Calculated properties

GAM gives orthorhombic ordered Hf0.5Ti0.5S2 (space group #31) (remark: doubtful: it includes the strain energy of another functional's geometry) a ΔH_f of -0.9 eV/atom. DFT (PBEsol) gives tetragonal Sc2CuSn (space group #123) a density of states within about 0.2 eV of the Fermi energy of 0.834 states/eV per atom, a Fermi velocity averaged over the Fermi surface of 2.610 10⁵ m/s, a G_H of 31.23 GPa, a modulus of elasticity (Hill average) of 83.60 GPa, a c11 of 112.0 GPa and a c12 of 67.09 GPa. DFT (PBEsol) predicts that trigonal TlGa3Al2P6 (space group #156) has a bulk modulus of 79 GPa. DFT (PBEsol) gives PtNi3 (space group R-3m) (+3% shear strain between [1-100] and [0001]) a density of states within about 0.2 eV of the Fermi energy of 1.591 states/eV per atom, a Fermi velocity averaged over the Fermi surface of 2.681 10⁵ m/s, an electron spin polarization in an energy window around E_F of -76.64 %, a max. atomic spin moment m_s of 0.738 Bohr magnetons, an energy difference ΔE with respect to the unstrained lattice of 3.343 meV per atom and a shear stress component of 3.027 GPa. HSE06 hybrid DFT predicts that cubic CaPbF6 (space group #225) (at 4 GPa) has a calculated band gap of 6.4 eV. optB88-vdW predicts that orthorhombic MnCo (space group #51) ((001) plane strained biaxially by +1%) has a density of states within about 0.2 eV of the Fermi energy of 1.096 states/eV per atom, a Fermi velocity averaged over the Fermi surface of 2.632 10⁵ m/s, an energy difference ΔE with respect to the unstrained lattice of 3.621 meV per atom and an avg. in-plane stress (+ = tension) of 5.604 GPa. RPA@r2SCAN predicts that rhombohedral Sc2GaC (space group #160) has a ΔH_f of -0.6 eV/atom. rVV10 predicts that monoclinic SnBrI3 (space group #4) (at 1 GPa) has a mean atomic volume of 39 Å3/atom. r2SCAN meta-GGA gives orthorhombic AgAlTe2 (space group #31) ((100) plane strained biaxially by -0.8%) a unit cell dimension a of 4.463 Å, a b-axis lattice constant of 8.848 Å, a lattice constant c of 6.239 Å, a density of 5.258 g/cm³, an average nearest-neighbor distance of 2.607 Å and a shortest Al–neighbor distance in the first coordination shell of 2.512 Å. PBEsol+SOC gives rhombohedral Pt3O8 (space group #148) a calculated band gap of 0.0 eV. CHGNet 0.3.0 (machine-learned potential) predicts that MoB3 (space group R-3m) (+2.4% biaxial strain in the (0001) plane, other dimensions held) has a lowest zone-center optical phonon frequency (negative if imaginary) of 140.1 cm⁻¹. PET-OMAD-S (machine-learned potential) gives orthorhombic Y2Sc2AlN5 (space group #71) a lowest zone-center optical phonon frequency (negative if imaginary) of -254.3 cm⁻¹. DFT-LDA predicts that Sn4P5N3 (space group R3) (remark: doubtful: it includes the strain energy of another functional's geometry) has an alloy formation enthalpy from the Pa-3 parent compounds SnN2 and SnP2 of 69.39 meV per atom. r2SCANh predicts that α-Ga4GeO8 (space group #12) has a calculated band gap of 4.0 eV. r2SCAN meta-GGA predicts that Sc6As2PS3 (space group C2/m) has a density of states within about 0.4 eV of the Fermi energy of 0.390 states/eV per atom. HSE06 hybrid DFT predicts that orthorhombic SrCaNi2Zn (space group #44) has a density of states within about 0.2 eV of the Fermi energy of 0.406 states/eV per atom.